a learned potential, in random cells that it relaxed and DFT didn't run on YZrPd6 (Fm-3m, no. 225), pair: Y Zr finished: ordering energy by a learned potential, in cells that it relaxed and DFT didn't = -5 meV per atom
r2SCAN+U run on NaAg3Bi2Ni4V6O24 (P-1) finished: volume = 12.7 Å³/atom
HSE06+D3 run on (S12)(CO2) (P-1, no. 2) finished: formation energy = -0.24 eV/atom
r2SCAN meta-GGA run on (100)-oriented AgZnF5 surface (C2/c, no. 15) finished: ionization potential = 8.70 eV
r2SCAN+rVV10 run on (102)-oriented KSn2Br5 surface (I4/mcm, no. 140) finished: surface energy = 0.20 J/m2
Boltzmann equation in PET-OMat, on a structure that the potential relaxed and DFT didn't run on MgFe2O4 (Fd-3m, no. 227), temperature: 300 finished: mean lattice thermal conductivity at 300 K by the Boltzmann equation in a learned potential = 19.60 W/(m K), lattice thermal conductivity in its best direction at 300 K by the Boltzmann equation in a learned potential = 19.60 W/(m K), lattice thermal conductivity in its worst direction at 300 K by the Boltzmann equation in a learned potential = 19.60 W/(m K), ratio of the best direction's lattice thermal conductivity to the worst's at 300 K by the Boltzmann equation in a learned potential = 1.00, mean lattice thermal conductivity with one isotope of each element at 300 K by the Boltzmann equation in a learned potential = 19.75 W/(m K), mean width of the phonons, as a share of their frequency, at 300 K by the Boltzmann equation in a learned potential = 1.52 %
PBEsol, with the gap widened to HSE06's run on spinel ZnGa2O4 (Fd-3m), carriers: electrons finished: electronic permittivity with the gap widened to HSE06's = 3.7, static permittivity with the gap widened to HSE06's = 10.7
r2SCAN+U run on Cr16O23 (P2, no. 3) finished: shear modulus = 113 GPa, Young's modulus = 288 GPa
r2SCAN with independent particles and HSE06's gap, where absorption reaches 1 per μm run on ZnSnO2 (Pbca, no. 61) finished: photon energy at which absorption reaches 1 per μm = 3.20 eV
r2SCAN+rVV10 run on Mg8CuAg7Sb8 (C2, no. 5), temperature: 300 finished: lattice thermal conductivity in its best direction at 300 K by the Boltzmann equation in r2SCAN = 0.64 W/(m K), mean lattice thermal conductivity with one isotope of each element at 300 K by the Boltzmann equation in r2SCAN = 0.59 W/(m K), share of the heat-carrying phonons' scattering that is by four-phonon collisions at 300 K by the Boltzmann equation in r2SCAN = 21.7 %, free path beyond which half of the heat is carried at 300 K by the Boltzmann equation in r2SCAN = 14.8 nm, lattice thermal conductivity along a at 300 K by the Boltzmann equation in r2SCAN = 0.57 W/(m K), lattice thermal conductivity along b at 300 K by the Boltzmann equation in r2SCAN = 0.64 W/(m K)
r2SCAN meta-GGA run on AcAl2N3 (Cmc21, no. 36) finished: density = 6.57 g/cm³, energy above competing phases = 36 meV/atom, cohesive energy = 5.69 eV/atom
r2SCAN meta-GGA run on Sr2AgO3 (Immm, no. 71) finished: formation energy = -2.11 eV/atom
Boltzmann equation in PET-MAD, on a structure that the potential relaxed and DFT didn't run on LiCuF4 (C2/m, no. 12), temperature: 300 finished: mean lattice thermal conductivity at 300 K by the Boltzmann equation in a learned potential = 3.31 W/(m K), lattice thermal conductivity in its best direction at 300 K by the Boltzmann equation in a learned potential = 3.97 W/(m K), lattice thermal conductivity in its worst direction at 300 K by the Boltzmann equation in a learned potential = 2.36 W/(m K), ratio of the best direction's lattice thermal conductivity to the worst's at 300 K by the Boltzmann equation in a learned potential = 1.69, mean lattice thermal conductivity with one isotope of each element at 300 K by the Boltzmann equation in a learned potential = 3.33 W/(m K), mean width of the phonons, as a share of their frequency, at 300 K by the Boltzmann equation in a learned potential = 4.61 %
r2SCAN meta-GGA run on (11-20)-oriented ZnP2N4 surface (R-3, no. 148) finished: ionization potential = 5.55 eV
r2SCAN+rVV10, from the optical spectrum run on AlZr4S8 (F-43m, no. 216) finished: plasma energy of the free electrons = 2.40 eV
DFT (PBEsol) run on Th3P4-type Zr3N4, carriers: holes, per-atom: 0.1 finished: superconducting temperature with 0.1 holes per atom = 6.6 K, superconducting temperature by anisotropic theory with 0.1 holes per atom = 6.9 K, electron-phonon coupling λ with 0.1 holes per atom = 0.58, logarithmic mean energy of the phonons that couple with 0.1 holes per atom = 32.1 meV